DFT results

Ir₂Ni₈Zn in C2/m, no. 12 by SevenNet-0 (machine-learned potential) => bulk elastic modulus 230 GPa
(101̄1)-oriented Co₂CuSn₄ surface in R3̄m, no. 166, thickness t = 10.5 Å by vdW-DF3-opt1 (remark: doubtful: it includes the strain energy of another functional's geometry) => specific surface energy 1.15 J m⁻²
Co₃U in R3̄m, no. 166, Nb substitutional on U (Nb_U) (20-fold site), Nb doping level: 11.1% by SG4 => D(E) averaged from about 0.4 eV below to about 0.4 eV above EF 1.533 states/eV per atom
(110)-oriented GeNi₂SiTi₂ surface in Pmc2₁, no. 26, thickness t = 9.7 Å by r2SCAN => D(E) averaged from about 0.2 eV below to about 0.2 eV above EF 0.789 states/eV per atom